Task: estimate the PBEsol result for TaSiC<sub>2</sub> in R3m.
Answer: density of states within about 0.2 eV of the Fermi level 0.394 states/eV per atom and mean Fermi velocity 3.639 10⁵ m/s

Q: What does r2SCAN+SOC give for the (110) surface of OsRhAl2 in Fm-3m (16.9 Å film) (remark: doubtful)?
A: The density of states within about 0.2 eV of the Fermi level is 0.400 states/eV per atom.

Task: estimate the r²SCAN result for a neutral vacant Ni site (4-fold site) in Ni<sub>3</sub>S<sub>4</sub> in I4<sub>1</sub>/amd (28-atom cell).
Answer: density of states within about 0.4 eV of the Fermi level 0.505 states/eV per atom

Task: estimate the HSE06 result for a sheet of AlGa3Te2SeS (remark: doubtful).
Answer: ionization energy 5.28 eV

Task: estimate the PET-OMat-S (machine-learned potential) result for the (100) face of PdSe<sub>2</sub> in Pa-3 (9.3 Å film).
Answer: surface energy 0.20 J/m²

Task: estimate the PET-OMat-S (machine-learned potential) result for a free-standing 2D crystal of ordered In<sub>0.5</sub>Ga<sub>0.5</sub>Se in R3m (1 layer) (remark: doubtful: it includes the strain energy of another functional's geometry).
Answer: formation energy -0.53 eV per atom

Task: estimate the r2SCAN+D3(BJ) result for a sheet of Sn3S4Se2 in C2/m (2 layers).
Answer: ionization energy 6.40 eV

Q: What does PET-OMat-S+D3(BJ) (machine-learned potential) give for InGaSb2 in P3m1?
A: The volume is 32.0 Å³ per atom.

Q: What does HSE06@PBE give for the (100) face of tetragonal Sr<sub>2</sub>MgWO<sub>6</sub> (5.5 Å film)?
A: The electron affinity is 1.45 eV.

Task: estimate the SevenNet-0 (machine-learned potential) result for ZnSiN<sub>2</sub> in R3m.
Answer: formation energy -0.54 eV per atom

Q: What does PBE+D3 give for ordered Sn<sub>0.5</sub>Si<sub>0.5</sub>O<sub>2</sub> in Cmmm?
A: The computed widest gap near the Fermi level is 1.794 eV and the computed gap between filled and empty levels is 1.794 eV.

Q: What does r²SCAN give for the (100) face of HfThSi<sub>2</sub>O<sub>8</sub> in I-4m2 (6.9 Å film)?
A: The electron affinity is 2.72 eV.

Q: What does HSE06 give for SnGeSi<sub>4</sub> in P-1?
A: The computed band gap is 0.98 eV.

Q: What does PBEsol give for Hf<sub>2</sub>ZrC<sub>3</sub> in Immm?
A: The mean distance from Hf to its 6 nearest neighbours is 2.309 Å.

In experiments on GaSe (phase not stated), the ionisation energy is 5.4 eV.
Q: What does r2SCAN+D3(BJ) give for a sheet of GaSe in C2/m (2 layers)?
A: The ionization energy is 5.34 eV.

Task: estimate the RPBE result for the (001) face of Pt in Fm-3m (9.8 Å film).
Answer: density of states within about 0.2 eV of the Fermi level 1.743 states/eV per atom